Computed values

We ran DFT (r2SCAN) on Ni3 Si1 V2 [P63/mmc] and found that its ρ_calc is 7.26 g/cm3, its energy above the lowest-energy combination of other phases is -10 meV/atom, its E_coh is 5.09 eV per atom and its D(EF) is 0.46 per eV per atom.

We ran r2SCAN+U on Fe1 O5 Sr4 [Pmmn] and found that its formation energy per atom is -2.71 eV per atom.

We ran r2SCAN+U on dimolybdenum pentoxide [Cmmm] and found that its magnetic moment per atom is 0.29 μB/atom.

When Yb2SnF6 [R-3m] is calculated with hybrid DFT (HSE06), the theoretical bandgap is 0.00 eV.

We ran DFT (r2SCAN) on Cl8 Fe1 Os1 [P2] and found that its r²SCAN-calculated μ_0M_s is 0.00 T.

We ran DFT-PBE on NdCuPdO4 [C2/c] and found that its formation energy per atom is -1.58 eV per atom.

When Ac2 Ge1 I2 [R-3m] is calculated with r2SCAN+rVV10, the theoretical bandgap is 0.67 eV.

When Cl2 Fe1 Gd4 Mn1 [P3m1] is calculated with DFT-PBE, the ρ_calc is 6.17 g/cm3, the E_coh is 4.08 eV per atom and the D(EF) is 0.841 per eV per atom.

We ran DFT (r2SCAN) on Ag7 Fe1 O2 [R-3m] and found that its formation energy per atom is -0.43 eV per atom.

When Al1 H2 K1 [Cmcm] is calculated with hybrid DFT (HSE06), the atomic volume is 19.6 Å³/atom.

We ran DFT (r2SCAN) on Ca1 Li1 P1 [F-43m] and found that its magnetic moment per atom is 0.00 μB/atom.

When La1 Tl2 [Imma] is calculated with DFT (r2SCAN), the maximum local moment m_max is 0.15 μ_B, the Js is 0.04 T, the absolute spin polarisation at the Fermi level is 15 % and the energy change from FM to the most stable non-FM ordering is 12 meV per magnetic atom.

We ran DFT (r2SCAN) on Ge1 Hf1 Ir1 [P31m] (spin-restricted) and found that its atomic volume is 16.4 Å³/atom.

When KCa2N6 [I4/mmm] is calculated with DFT (r2SCAN), the formation energy per atom is -0.41 eV per atom.

We ran a learned potential, on a structure that the potential relaxed and DFT didn't on Li6 Sn1 Zn1 [Fm-3m] and found that its volume after relaxation with a machine-learning interatomic potential instead of DFT is 17.63 Å³/atom, its ΔEf with both energy and relaxation from an ML potential instead of DFT is -0.191 eV per atom and its MLIP energy above competing phases (MLIP-relaxed structure, no DFT relaxation) is 110 meV/atom.

When Ba2OI2 [Ibam] is calculated with DFT (r2SCAN), the atomic volume is 36.5 Å³/atom.

When Mg1 Pt4 Rb1 [Cmmm] is calculated with DFT (r2SCAN), the ρ_calc is 12.16 g/cm3 and the D(EF) is 0.48 per eV per atom.

When Ag1 Fe1 La2 O6 [P21/c] is calculated with r2SCAN+U, the magnetic moment per atom is 0.30 μB/atom.

We ran hybrid DFT (HSE06) on Li6 Mg4 O7 [R-3m] and found that its theoretical bandgap is 6.69 eV.

We ran DFT (r2SCAN) on Li4CaZnFe4O10 [P1] and found that its atomic volume is 11.6 Å³/atom.

When Mn6 Sn6 U1 [P6/mmm] is calculated with r2SCAN+rVV10, the atomic volume is 19.4 Å³/atom.

When Fe4 Lu1 Sn1 [F-43m] is calculated with DFT (r2SCAN), the maximum local moment m_max is 2.88 μ_B, the Js is 1.33 T, the absolute spin polarisation at the Fermi level is 25 % and the energy change from FM to the most stable non-FM ordering is 29.2 meV per magnetic atom.

We ran DFT (r2SCAN) on Sm2MgCu2 [P4/mbm] and found that its atomic volume is 22.4 Å³/atom.

When Ag1 Te2 Y1 [R-3m] is calculated with hybrid DFT (HSE06), the theoretical bandgap is 1.52 eV.

We ran r2SCAN+U on cobaltous oxide [Pbca] and found that its ρ_calc is 4.97 g/cm3. Experiment gives CoO (phase not stated) a density of 6.45 g/cm³ (cubic).

We ran DFT (r2SCAN) on Zr2CuP [P21/m] and found that its formation energy per atom is -0.94 eV per atom.

We ran DFT (r2SCAN) on Li2 O3 Tc1 [C2/m] and found that its maximum local moment m_max is 1.19 μ_B, its Js is 0.00 T and its energy change from FM to the most stable non-FM ordering is -310 meV per magnetic atom.

When Nb9 Ti7 [P-43m] is calculated with DFT (r2SCAN), the formation energy per atom is 0.03 eV per atom.

When Cl2 Se2 Ta1 [C2/m] is calculated with r2SCAN+rVV10, the formation energy per atom is -1.10 eV per atom.

We ran DFT (r2SCAN) on B2 Mn1 V3 [Amm2] (spin-restricted) and found that its formation energy per atom is -0.60 eV per atom.

When Cs2BaSrBi2 [P4/nmm] is calculated with r2SCAN+rVV10, the magnetic moment per atom is 0.00 μB/atom.

When cubic HfO2 [Fm-3m] is calculated with DFT-PBE, the formation energy per atom is -3.37 eV per atom. As measured, HfO2 (phase not stated) has a formation enthalpy of -1118 kJ/mol (298 K).